When the band of the O-H stretch of weakly hydrogen-bonded OH bonded to Si (the higher in wavenumber of 2 such; 2 modes per cell) at the reacting site before the step O-H* + RuCp2 → O-Ru(C5H5)* + CpH on α-cristobalite SiO2(101) with 4.9 single silanols per nm² (1.6 nm² cell) is calculated with rev-vdW-DF2, the mean length of the bonds involved in the stretch is 0.976 angstrom.